First-principles data

Cl diffusion in the Ir bulk by RPBE (remark: the same calculation in r2SCAN missed its lab check) -> substitutional chlorine energy relative to the most stable chlorine state there 0.10 eV, energy of the Cl–vacancy pair on the Ir lattice sites above the Cl ground-state configuration there 0.00 eV
amorphous 1:4:1 indium-gallium-zinc oxide, In atom (bonded to 5 O; 3.67 Å from the defect) at an O vacancy holding one H (charge +1; as H on metal; the missing O was bonded to 3 Ga; nearest metals Ga at 1.8 Å, Ga at 2.0 Å, Ga at 2.5 Å, Ga at 3.4 Å and In at 3.6 Å) by HSE06 on r²SCAN geometries (remark: such values missed their lab check, which had only other elements; a learned potential made the glass) -> quadrupole coupling constant C_Q of ¹¹⁵In -320 MHz
bixbyite In$_2$O$_3$ (space group Ia$\bar{3}$), Mg$_\text{In}$–W$_\text{In}$ complex, charge +2, on the In site with 6 O at 2.18 Å and the In site with 6 O at 2.13 to 2.23 Å by DFT (r2SCAN) (remark: such values missed their lab check, which had only other elements) -> initial-state In 3d core-level binding energy shift relative to the pristine crystal for an atom 2.9 Å from the defect center 0.79 eV, initial-state In 3d core-level binding energy shift relative to the pristine crystal for an atom 3.2 Å from the defect center 0.83 eV, initial-state In 3d core-level binding energy shift relative to the pristine crystal for an atom 4.0 Å from the defect center 0.90 eV, initial-state In 3d core-level binding energy shift relative to the pristine crystal for an atom 4.3 Å from the defect center 0.35 eV, initial-state In 3d core-level binding energy shift relative to the pristine crystal for an atom 4.4 Å from the defect center 0.35 eV, initial-state In 3d core-level binding energy shift relative to the pristine crystal for an atom 4.9 Å from the defect center 0.27 eV
the reaction AlH(CH3)2* → Al(CH3)2* + H* on Al-terminated Ni2Al3(10-11) by rev-vdW-DF2 (remark: this method missed its lab check) -> reaction barrier measured from the adsorbed reactant 0.56 eV, E$_{TS}$ − E(gas-phase reactant) -1.26 eV
As dangling bond with mixed Al/Ga/In back bonds (one of each) near the As-terminated In$_{0.5}$Ga$_{0.5}$As(001)/Al$_2$O$_3$ interface, 1.0 Å into the In0.5Ga0.5As from interface 2, the lower As-terminated (001) face of In0.5Ga0.5As against Al2O3, total charge 0, reaction: As-H + HCl → As-Cl + H2 by HISS (remark: one path at one site in one model; an end point may not be fully relaxed; the path dips below its end; not checked against measurements) -> final-state energy relative to the isolated neutral passivated site and gas-phase HCl 0.90 eV
amorphous 5:1:6 indium-gallium-zinc oxide, Zn atom (bonded to 4 O; 3.05 Å from the defect) at an O vacancy holding one H (charge +1; as H on metal; the missing O was bonded to 2 In and 2 Zn; nearest metals Zn at 1.7 Å, In at 2.0 Å, In at 2.6 Å, Zn at 2.8 Å and Zn at 3.0 Å) by LAK on r²SCAN geometries (remark: such values missed their lab check; a learned potential made the glass) -> C_Q (e²qQ/h) of ⁶⁷Zn 13.7 MHz
α-cristobalite SiO2(101) with 4.9 single silanols per nm², reaction O-H* + SiI4 → O-SiI3* + HI (first ligand exchange), 1.63 nm² cell by transition-state theory on HSE06-D3(BJ)//r²SCAN+rVV10 with a ωB97M-V cluster correction (remark: r2SCAN+rVV10 missed its lab check on barriers) -> lg(k/s⁻¹) for passage over the barrier from the adsorbed state at 300 °C 2.2, lg(k/s⁻¹) for passage over the barrier from the adsorbed state at 400 °C 3.7
α-Al2O3, Bi-for-Al substitution, spin state with total moment 0 μB for defect charge 0 and 1 μB for defect charge -1 by hybrid DFT (HSE06) (remark: such values missed their lab check) -> luminescence band width at 0 K for capture of a hole by the defect with charge -1 0.62 eV
adsorbate-free Co(0001), C atom (bonded to 3 H and Ga; one of 2 alike) of intact adsorbed GaMe3, coverage 1.19 per nm² by PBEsol ΔSCF on r²SCAN+rVV10 geometries (remark: its lab check passed, but had no case like this; at best metastable, as a reacted form is lower) -> E$_B$(C 1s) (E$_F$ = 0, calibrated to one experimental line) 282.92 eV
diamond cubic Si, Au$_\text{Si}$–Se$_\text{Si}$ complex, charge 0, spin 1/2, about Cs symmetry, nucleus: Si with 4 Si at 2.36 to 2.37 Å, 5.9 Å from the atom with the most spin, mean of 2 alike by DD-PBE0 on HSE06 geometries (remark: sensitive to the k-mesh; the isotropic part lacks core polarization) -> ²⁹Si a$_{iso}$ -30.8 MHz, anisotropic ²⁹Si hyperfine constant b (A∥ = a + 2b) -4.36 MHz
Si$_2$CN$_4$ (space group Aea2), point defect Cd$_\text{C}$, with the pure elements as reservoirs by hybrid DFT (HSE06) (remark: not checked against measurements) -> defect formation energy with E$_F$ halfway between the VBM and CBM 3.75 eV, most stable charge state with the Fermi level at midgap 0.00 e, energy of formation for net charge +4 with the electron chemical potential at the VBM -0.30 eV, energy of formation for net charge +3 with the electron chemical potential at the VBM -0.04 eV, energy of formation for net charge +2 with the electron chemical potential at the VBM 0.87 eV, energy of formation for net charge +1 with the electron chemical potential at the VBM 2.17 eV
zinc-blende GaSb (space group F$\bar{4}$3m), point defect O$_\text{Sb}$, net spin 0 μB at charge +1 and 1 μB at charge 0 by hybrid DFT (HSE06) (remark: one charge is never the lowest (negative U); one vibration describes it poorly; such values missed their lab check) -> S$_{HR}$ in charge state +1, from the geometry of charge state 0 36, effective phonon energy at charge +1, +1/0 configuration coordinate 11 meV, S$_{HR}$ in charge state 0, from the geometry of charge state +1 17, effective phonon energy at charge 0, +1/0 configuration coordinate 10 meV, PL FWHM (0 K, electron capture, initial charge +1) 0.05 eV
SiO$_2$ on (001) silicon, Si dangling bond (backed by three Si, a centre of the Pb family) near the interface, 0.9 Å into the Si from interface 1, total charge 0, reaction: Si-H + H2O → Si-OH + H2 by RPBE (remark: one path at one site in one model; the reactants have a lower arrangement; not checked against measurements) -> E$_{IS}$ − [E(neutral passivated site) + E(H$_2$O, gas)] 0.85 eV
hydrogen-terminated germanium (111) with one Ge-H bond per top-layer atom, etch step (*Ge)GeH3 → *GeH + GeH2(g) (GeH2 leaving), 1.25 nm² cell by r²SCAN+rVV10 (remark: the saddle covers only part of the step) -> zero-point energy correction to the activation energy -0.09 eV
amorphous ternary oxide containing gallium and zinc in a mole ratio of 1 to 1, O atom (bonded to 2 Ga and 1 Zn; 3.78 Å from the defect) at interstitial H (charge +1; as a hydroxyl; nearest metals Ga at 2.4 Å, Zn at 2.5 Å, Ga at 2.6 Å, Zn at 3.1 Å and Zn at 3.1 Å) by LAK on r²SCAN geometries (remark: such values missed their lab check; a learned potential made the glass; includes a lasting rearrangement of the glass) -> ¹⁷O quadrupolar coupling constant C_Q 3.81 MHz
WC (space group P$\bar{6}$m2), point defect Y$_\text{W}$, rich limits set by the pure elements or spontaneous vacancies, ignoring other compounds by optB86b-vdW on r²SCAN geometries (remark: not checked against measurements; may not be converged with the cell's size) -> defect formation energy of dissolved Y, W-rich chemical potentials, bulk Y reference 3.74 eV, defect formation energy of dissolved Y, C-rich chemical potentials, bulk Y reference 3.24 eV